Calculated properties

At the RPBE//rev-vdW-DF2 level, Mo(CO)3* on O-precovered Mo(110), 11.4 O nm⁻² (in-plane cell area 1.75 nm²) (remark: the same calculation in rev-vdW-DF2 missed its lab check on clean surfaces; the layer rearranges into a higher form than its reference, and a lower one may exist; the layer has a lower arrangement that the search missed; the clean surface's cell may differ in width) shows a change in adsorption energy relative to the clean surface (positive = weaker binding) of 2.56 eV.
According to r²SCAN+rVV10//rev-vdW-DF2, (CH3)3CNH2 adsorbed on Ru(0001) precovered with 1.9 (EtCp) per nm² (1.59 nm² cell) (remark: the same calculation in rev-vdW-DF2 missed its lab check on clean surfaces; the clean surface's cell may differ in width) has a change in adsorption energy relative to the clean surface (positive = weaker binding) of 0.47 eV.